Simulation summary

Sr4ZnIn3 (P4/mmm) by r2SCAN -> density of states within about 0.2 eV of the Fermi energy 0.628 states/eV per atom
Cu8P(100) (I4/mmm), 15.1 Å film by PBEsol -> computed band-gap energy 0.00 eV
YZr3C2S2 (P3m1), N_C defect (next to 6 Zr), 1 in 8 by PBEsol -> density of states within about 0.4 eV of the Fermi energy 0.288 states/eV per atom
Ti4Nb2CN5 (C2/m), O_N defect (site 3 of 3), 1 in 15 by HSE06 -> density of states within about 0.4 eV of the Fermi energy 0.302 states/eV per atom
Ni2CuAl (I4/mmm), (100) surface, 3.7 Å film by PBEsol -> electron work function 4.74 eV
V5W4 (P-3m1), Nb_W defect (next to 8 V), 1 in 16 by r2SCAN -> ΔE_sub 0.36 eV
Sn3Si5Ge8 (I-4) by optPBE-vdW -> computed widest DOS gap near the Fermi level EF 0.459 eV, computed energy gap between occupied and unoccupied states 0.459 eV
Sr3ZrAl2O9 (P-3m1), Vac_Al× defect, 45-atom cell, from the pure elements by r2SCAN -> formation energy E_f 14.68 eV